Simulation summary

Within rev-vdW-DF2, 3R-stacked bilayer WSe$_2$ (AbA BcB) (-2% equibiaxial strain, bottom-up stacking notation, uppercase anions) (remark: not checked against measurements) is found to have a Δφ (electrostatic potential in vacuum, above minus below) of -44.9 mV, an ω$_{shear}$ (rigid layers) of 14.4 cm⁻¹, an interlayer breathing mode frequency in the rigid-layer approximation of 25.0 cm⁻¹, a VB splitting at K (top two bands) of 52 meV and an atom-averaged electrostatic potential of the upper layer minus that of the lower layer of -42.6 mV.